{"compound": "yttrium scandium indium nitride (YSc4In3N8)", "space_group": "C2/m, No. 12", "system": "neutral vacant N site (next to 2 In and 4 Sc), 32 atoms/cell", "method": "r2SCAN+D3(BJ)", "calculated largest energy gap near the Fermi level [eV]": 0.930, "calculated energy separation between the highest filled and lowest empty states [eV]": 0.000}
{"compound": "scandium oxyiodide (ScOI)", "system": "Br substituting for I (2-fold site) in a sheet, Br doping level: 25%", "method": "hybrid DFT (HSE06)", "calculated largest energy gap near the Fermi level [eV]": 3.085, "calculated energy separation between the highest filled and lowest empty states [eV]": 3.085}
{"compound": "stannic sulfide (SnS2)", "space_group": "R-3m, No. 166", "method": "RS-DDH", "calculated largest energy gap near the Fermi level [eV]": 1.891, "calculated energy separation between the highest filled and lowest empty states [eV]": 1.891, "measured": "SnS2 (berndtite, P-3m1): band gap 2.1 eV"}
{"compound": "lanthanum yttrium indium telluride (La2YIn3Te6)", "space_group": "C2/m, No. 12", "system": "neutral vacant In site (site 1 of 2), 36 atoms/cell", "method": "hybrid DFT (HSE06)", "calculated largest energy gap near the Fermi level [eV]": 0.750, "calculated energy separation between the highest filled and lowest empty states [eV]": 0.000}
{"compound": "cadmium hexafluorozirconate (CdZrF6)", "space_group": "Fm-3m, No. 225", "system": "neutral Cd on the Zr site, 32 atoms/cell", "method": "HSEsol", "calculated largest energy gap near the Fermi level [eV]": 5.698, "calculated energy separation between the highest filled and lowest empty states [eV]": 0.806, "total magnetic moment per cell [μB]": 2, "largest local magnetic moment (spin contribution) [μB]": 0.361}
{"compound": "MgCd2HgS4", "space_group": "I-42m", "method": "hybrid DFT (HSE06)", "calculated largest energy gap near the Fermi level [eV]": 2.174, "calculated energy separation between the highest filled and lowest empty states [eV]": 2.174}
{"compound": "Cs2TlRhCl6", "space_group": "Fm-3m", "system": "Te substituting for Cl, 1 in 24", "method": "r2SCAN+D3(BJ)", "calculated largest energy gap near the Fermi level [eV]": 0.483, "calculated energy separation between the highest filled and lowest empty states [eV]": 0.483}
{"compound": "barium strontium aluminum oxide (BaSrAl4O8)", "space_group": "Imm2, No. 44", "system": "H substituting for O (site 2 of 3), H doping level: 3.12%", "method": "DFT-PBEsol", "calculated largest energy gap near the Fermi level [eV]": 4.315, "calculated energy separation between the highest filled and lowest empty states [eV]": 0.000}